First-principles data

## a-InGaZnO4, In atom (neighbours O at 2.02, 2.10, 2.16, 2.17 and 2.22 Å; nearest metal Ga at 2.92 Å; 2.42 Å from the defect) at an O vacancy (charge +2; the missing O was bonded to 3 In and 1 Ga; nearest metals Ga at 2.1 Å, In at 2.3 Å, In at 2.4 Å, In at 2.5 Å and Zn at 3.1 Å)
LAK ΔSCF on r2SCAN geometries results
remark: not checked against measurements; a learned potential made the glass; includes a lasting rearrangement of the glass; without the cell's charged background, about 0.2 eV higher per unit of positive charge
XPS chemical shift ΔEb of the In 3d level relative to its mean in the defect-free film: 0.40 eV